Simulation summary

Within HSE06+BSE, GeSi3O8 in P-4 is found to have a binding energy of the lowest zero-momentum exciton of 1.777 eV, an E_opt (first bright exciton) of 5.355 eV and a BSE refractive index at 589 nm of 1.572. the Ti-Ni compound TiNi5 in Cmmm, no. 65 (uniaxial [001] strain of -1%) was studied in SOGGA, where its density of states N(E) averaged over approximately EF ± 0.2 eV equals 1.039 states/eV per atom, its E_strain equals 0.593 meV atom⁻¹ and its uniaxial stress (+ tensile, − compressive) equals -1.613 GPa. Within DFT (LDA), the Y-Mn-Pb compound YMn2Pb2 in I4/mmm, no. 139 (remark: not the ground state) is found to have a net magnetic moment μ of 0.87 μ_B/atom. Within TASK, Sc2CS in R3m, no. 160 is found to have a computed VBM–CBM gap of 0.84 eV.